Computed values

a single Cu adatom on Cu(100) with Mo in a quarter of its top layer / transition-state theory on RPBE with PBEsol's prefactor (remark: not checked against measurements; the added element's arrangement is assumed) / per-path rate constant for hopping in the lowest-barrier direction at 25 °C: 300000 s⁻¹ / per-path rate constant for hopping in the lowest-barrier direction at 100 °C: 8e+06 s⁻¹ / per-path rate constant for hopping in the lowest-barrier direction at 250 °C: 3.4e+08 s⁻¹ / per-path rate constant for hopping in the lowest-barrier direction at 400 °C: 2.7e+09 s⁻¹